bixbyite indium oxide, Te_O center, charge +1, spin 1/2, about C1 symmetry, nucleus: In with 6 O at 2.12 to 2.25 Å, 4.24 Å from the atom with the most spin / DD-PBE0 on HSE06 geometries (remark: this charge is never the stable one; the isotropic part lacks core polarization) / ¹¹⁵In isotropic hyperfine constant 87.7 MHz / ¹¹⁵In dipolar hyperfine coupling T (A∥ = A_iso + 2T) 6.07 MHz
InP (indium phosphide), Ga_P center, charge 0, spin 1, about C3v symmetry, nucleus: In with 4 P at 2.56 Å, 4.92 Å from the atom with the most spin, mean of 3 alike / HSE06 (remark: the ground state is unsure; the isotropic part lacks core polarization) / ¹¹⁵In isotropic hyperfine constant -12.5 MHz / ¹¹⁵In dipolar hyperfine coupling T (A∥ = A_iso + 2T) -0.42 MHz